Computed values

non-crystalline In–Ga–Zn oxide with [In]:[Ga]:[Zn] = 1:3:2, O atom (bonded to 3 Ga at 1.86 to 1.89 Å) (the higher in coupling of 2 such), melt-quench model no. 4, without defects
functional: r2SCAN with semicore states
remark: such values missed their lab check; a learned potential made the glass
C_Q (e²qQ/h) of ¹⁷O: 6.24 MHz

the gas-phase dissociation Ir(PMe3) → Ir + PMe3
functional: ωB97M-V//ωB97X-D3(BJ)
remark: not checked against measurements; includes a large, rough spin-orbit shift
BDE(0 K): 2.54 eV

hexagonal Ru (P6₃/mmc, hexagonal), freestanding 0.68-nm-thick (112̄0)-oriented thin film, conduction along [0001] at 300 K, 5 atomic planes thick
functional: RPBE on rescaled r2SCAN geometries
remark: not checked against measurements; functionals differ widely on its moments
ballistic conductance per unit width G/W: 11.9 G₀/nm
ballistic conductance per unit cross-sectional area: 1.35 ×10¹⁵ S/m²
per-area ballistic conductance ratio (G/A)/(G/A)_bulk: 0.816
relative conductivity σ/σ_bulk (constant-τ approximation, same τ for both): 0.437
ratio of majority-spin to total ballistic conductance: 51 %

gaseous FeOCl, name: chlorooxoiron
functional: B2GP-PLYP-D3(BJ)//ωB97X-D3(BJ)
remark: not checked against measurements; a ground state's spin is unsure
VIE: 11.41 eV
EA_vert: 2.36 eV
adiabatic electron affinity (AEA): 2.44 eV

amorphous ternary oxide containing gallium and zinc in a mole ratio of 1 to 5, Zn atom (bonded to 4 O; to 3 O without the defect; 3.63 Å from the defect) at an O vacancy holding one H (charge -1; as H on metal; the missing O was bonded to 4 Zn; nearest metals Zn at 1.8 Å, Zn at 1.8 Å, Zn at 2.2 Å, Zn at 2.7 Å and Zn at 3.3 Å)
functional: HSE06 on r2SCAN geometries
remark: such values missed their lab check; a learned potential made the glass; metals trap two of the electrons, and in HSE06 such forms are almost never as stable as charge +1
electric quadrupole interaction constant C_Q(⁶⁷Zn): 22.1 MHz

amorphous ternary oxide containing gallium and zinc in a mole ratio of 2 to 1, Ga atom (neighbours O at 1.84, 1.89 and 1.89 Å; nearest metal Ga at 3.03 Å; 1.77 Å from the defect) with the most spin in its sphere at an O vacancy (charge +1; the missing O was bonded to 3 Ga; nearest metals Ga at 1.8 Å, Ga at 1.8 Å, Ga at 2.6 Å, Ga at 3.5 Å and Ga at 3.5 Å)
functional: DFT-r2SCAN
remark: a learned potential made the glass; this form is never the stable one in HSE06
s-orbital spin population in the atom's PAW sphere: 0.124 electrons
α minus β p-electron population in the atom's PAW sphere: 0.107 electrons
d-orbital spin population in the atom's PAW sphere: 0.006 electrons

H-terminated Si(110) except at the reaction site, reaction GeH4(g) → GeH3* + H* (dissociative adsorption) at two bonded surface atoms (bare Si and bare Si), surface supercell of 1.25 nm²
functional: rev-vdW-DF2//r2SCAN+rVV10
remark: not checked against measurements
adsorption energy of the reactant before it reacts (negative values mean binding): -0.36 eV
E(product) − E(separated reactants): -2.26 eV

alpha-quartz SiO₂ (P3₂21, trigonal), Fᵢ, charge 0, spin 1/2, about C1 symmetry, nucleus: Si with 4 O at 1.60 to 1.68 Å, 1.68 Å from the atom with the most spin
functional: DD-PBE0 on HSE06 geometries
remark: the isotropic part lacks core polarization
isotropic HFCC of ²⁹Si: 33.2 MHz
anisotropic HF interaction constant b for ²⁹Si (defined by A∥ = a + 2b): -0.52 MHz

SiH3(NMe2) adsorbed on hydroxylated monoclinic HfO2(-111), with 2.3 terminal OH and 2.3 bridging OH per nm², adsorbed without dissociation, 0.76/nm²
functional: RPA@PBEsol//r2SCAN+rVV10
remark: not checked against measurements
adsorption energy, negative when adsorption is favourable: -1.19 eV

layered hexagonal (held flat) AlN with Sc on 8.33% of the cation sites, clamped to the wurtzite phase's (0001) plane at -1% biaxial strain, one quasi-random Al44Sc4N48 cell
functional: DFT (LDA)
remark: not checked against measurements
a: 3.094 Å
lattice constant c: 4.410 Å

RuSi (Pm-3m), Cl on Si's site
functional: RPBE
remark: not checked against measurements
formation energy above that of the most favorable Cl site, at the Ru-rich extreme where the formation energy of a native defect falls to zero: 0.00 eV
formation energy above that of the most favorable Cl site, at the Si-rich extreme where the formation energy of a native defect falls to zero: 0.97 eV
formation energy relative to the most stable Cl site, at the midpoint of the chemical potential range: 0.00 eV

zinc-blende GaAs (F-43m), vacancy of As next to a vacancy of Ga, charge +1, spin 1/2, about Cs symmetry, nucleus: As with 3 Ga at 2.45 Å, with the most spin
functional: PBEsol on HSE06 geometries
remark: sensitive to the k-mesh; the isotropic part lacks core polarization; in a test radical the isotropic part was over 25% off the all-electron value
⁷⁵As isotropic hyperfine coupling constant a_iso: 267 MHz
b(⁷⁵As) (anisotropic hf term, A∥ = a + 2b): 98.1 MHz